Calculated properties

DFT-HSE06 run on (010) Ni₂TaTiSi₂ surface [Amm2, No. 38], 5.9 Å thin film finished: calculated band gap = 0.00 eV
DFT-HSE06 run on GaScY, (100)-oriented film, thickness: approx. 8 Å, indexing: ordered cell, substitution: Cd for outermost Ga finished: calculated band gap = 0.00 eV
DFT-r2SCAN run on NbMo₂TiC₄ [C2/m, No. 12] finished: calculated band gap = 0.00 eV
DFT-HSE06 run on RhLa₂As₂ [P6₃/mmc, No. 194] finished: calculated band gap = 0.00 eV
DFT-HSE06 run on (010) cesium selenide surface [Fdd2, No. 43], 19.2 Å thin film finished: calculated band gap = 2.31 eV
DFT-HSE06 run on (110) Mo₃WTa₂N₄ surface [P4mm, No. 99], 8.5 Å thin film finished: calculated band gap = 0.00 eV
DFT-HSE06 run on (112̄0) Rh₄Zr₃Mg surface [R3̄m, No. 166], 6.8 Å thin film finished: calculated band gap = 0.00 eV
HISS run on (100) PtZr₂Ge₂ surface [P4/mbm, No. 127], 9.8 Å thin film finished: calculated band gap = 0.00 eV